Computed values

1. hexagonal AcNiSb in P6₃/mmc, compare: mixture: RPBE volume in RPBE 26.56 Å³ per atom, formation energy in RPBE -0.807 eV per atom
2. CaHfO3 in R3c: DFT (r2SCAN) calculated band gap 5.33 eV